Computed values

* hydroxyl-terminated α-Al$_2$O$_3$(0001), 15.3 bridging OH per nm², reaction O-H* + InMe3 → O-InMe2* + CH4 (first ligand exchange), 1.37 nm² slab cell: r2SCAN+rVV10 length of the new In-O bond in the product 2.07 Å
* 4H-SiC (P63mc), interstitial Au, net spin 0 μB at charge +1 and 1 μB at charge 0, in a metastable form at charge +1: r2SCAN + one-dimensional multiphonon theory with HSE06 coupling (remark: one charge is never the lowest (negative U); from an extrapolated curve; such values missed their lab check badly, and real capture can be far faster) direct multiphonon capture cross-section at 300 K (electron capture at charge +1) 4.6e-14 cm²
* monoclinic ZrO2 (P21/c), interstitial N, charge +2, spin 1/2, about C1 symmetry, nucleus: N with 2 O at 1.35 to 1.36 Å and 3 Zr at 2.41 to 2.93 Å, part of the defect and with the most spin: DD-PBE0 on HSE06 geometries isotropic ¹⁴N hyperfine coupling a 41.1 MHz, axial ¹⁴N hyperfine coupling b (A∥ = a + 2b) 41.7 MHz, quadrupole coupling eQVzz/h of ¹⁴N 5.11 MHz, net spin on the atom (in its Voronoi cell) 0.660 electrons
* non-crystalline In–Ga–Zn oxide with [In]:[Ga]:[Zn] = 3:1:2, O atom (bonded to 3 In and 1 Zn; 2.91 Å from the defect) at an O vacancy (charge +2; the missing O was bonded to 2 In and 1 Zn; nearest metals Zn at 2.0 Å, In at 2.3 Å, In at 2.6 Å, Ga at 3.2 Å and Zn at 3.3 Å): r²SCAN (remark: not checked against measurements; a learned potential made the glass; without the cell's charged background, about 0.2 eV higher per unit of positive charge; with the core hole its sign may differ) initial-state O 1s binding-energy shift (relative to its element's mean in the defect-free film) 0.44 eV, initial-state O 1s binding-energy shift (relative to the same atom without the defect) 0.75 eV
* first transition state in the aqueous cleavage of the Si-N bond of SiF3-N(SiH3)2 (a cluster model of silicon nitride) by water (helped by H2PO4⁻), 3 further explicit waters, etchant at 1 mol/L, associative path; at this point: Si-O forms and H transfer: B3LYP-D4/C-PCM Si-N distance (bond to the leaving group) 1.692 Å, magnitude of the imaginary frequency 84 cm-1, Si-O distance (forming bond) 2.292 Å, angle between the forming bond and the bond to the leaving group 84 degrees
* amorphous SiO$_2$ surface with 4.1 OH groups per nm², band of the antisymmetric C-H stretch of CH3 bonded to Si (4 modes per cell) at the reacting site after the step O-H* + SiMe3(NMe2) → O-SiMe2(NMe2)* + CH4, lateral cell size 1.5 nm²: r2SCAN+rVV10 (remark: such values missed their lab check in r2SCAN+rVV10; one small patch, and a learned potential made the glass; noisy force constants; the product may have lower forms) harmonic wavenumber (intensity-weighted mean) 3111 cm-1, anharmonic wavenumber (Morse estimate) 2984 cm-1, harmonic wavenumber with D in place of H 2301 cm-1
* P_Si in ZrSi$_2$(021) (Si-terminated, top-plane site), axes c < a < b: BEEF-vdW on rescaled rev-vdW-DF2 geometries (remark: the same calculation in rev-vdW-DF2 missed its lab check on pure metals) substitution energy (P taken from gaseous PH3 minus 3/2 H2, Si returned to solid Si) -1.41 eV, segregation energy (from the like site 5.6 Å deep, negative if this site is favored) -0.91 eV
* gas-phase dissociative electron attachment e⁻ + BMe2(StBu) → BMe2⁻ + StBu: r2SCAN-D4//ωB97X-D3(BJ) (remark: not checked against measurements) thermochemical threshold energy at 0 K 4.44 eV
* Bi at the Σ9 (221)[1-10] symmetric tilt grain boundary in fcc Au, one solute atom per 0.77 nm²: RPBE (remark: the same calculation in r2SCAN missed its lab check) segregation energy from a substitutional site in bulk Au (negative if bound) (most stable site) -0.38 eV
* pristine ($\bar{1}$11) facet of m-HfO$_2$, F atom (bonded to C; one of 5 alike) of intact adsorbed hexafluoroacetylacetone (enol), adsorbed at a surface density of 0.76 × 10¹⁴ per cm²: r2SCAN on r2SCAN+rVV10 geometries (remark: at best metastable, as a reacted form is lower) Bader charge of F (ground state) -0.66 e, Bader charge of F (with the core hole, counting its charge) 0.06 e, adsorbate's gain of Bader electrons with the core hole (which overstates the charge transfer) 0.11, range of the initial-state F 1s shifts over the like atoms (highest less lowest) 0.15 eV
* Sn-doped ZnO (P63mc, 6.25% of Zn sites substituted, 2.6×10²¹ cm⁻³), periodic charge-neutral doping, pristine r2SCAN lattice constants, SOC not included: LAK on r2SCAN geometries (remark: not checked against measurements) calculated mean energy of the impurity band in the gap (above the valence band edge) 1.24 eV, calculated bottom of the impurity band in the gap (above the valence band edge) 0.41 eV, calculated top of the impurity band in the gap (above the valence band edge) 1.50 eV, filling of the impurity band in the gap 100 %, share on Sn of the impurity band in the gap 26 %, share on Sn's neighbors of the impurity band in the gap 50 %
* gas-phase dissociative ionization e⁻ + PMe2(NEt2) → PMe2 + NEt2⁺ (rearranged) + 2 e⁻: B2GP-PLYP-D3(BJ)//ωB97X-D3(BJ) (remark: not checked against measurements) thermochemical threshold energy at 0 K 7.95 eV